DFT results

MgPSe3(0001) (R-3)/WSe2(0001) (P6_3/mmc) junction | r2SCAN+rVV10 with HSE06 band edges | Ev(film) - Ev(substrate) -1.60 eV | Ec(film) - Ec(substrate) -0.0115 eV